Ag at the Σ5 (210)[001] symmetric tilt grain boundary in bcc W, one solute atom per 0.90 nm²
functional: r²SCAN
remark: not checked against measurements
segregation energy to the free surface, referenced to a substitutional solute in bulk W, without solute migration to another surface site after cleavage (negative favours segregation): -1.92 eV